DFT results

α-Al2O3, F–Ca complex (F_O–Ca_Al), most favourable atomic arrangement for each defect charge by r2SCAN (remark: the supercell may bias an open shell's anisotropy; not checked against measurements) → lowest principal value of the elastic dipole (positive if it expands the crystal) (charge +1, Fermi level at the valence band top) 16.1 eV, middle principal value of the elastic dipole (positive if it expands the crystal) (charge +1, Fermi level at the valence band top) 20.3 eV, highest principal value of the elastic dipole (positive if it expands the crystal) (charge +1, Fermi level at the valence band top) 26.1 eV
Si2N2O (Cmc21, orthorhombic), N–C complex (N_O–C_N), most favourable atomic arrangement for each defect charge by r2SCAN (remark: not checked against measurements) → lowest principal value of the elastic dipole (positive if it expands the crystal) (charge 0) -14.6 eV, middle principal value of the elastic dipole (positive if it expands the crystal) (charge 0) 2.4 eV, highest principal value of the elastic dipole (positive if it expands the crystal) (charge 0) 11.2 eV